Simulation summary

| compound | symmetry | theory | V/N [Å³/atom] |
|---|---|---|---|
| LuNiAl2 | Cmcm, No. 63 | SevenNet-l3i5 (machine-learned potential) | 17 |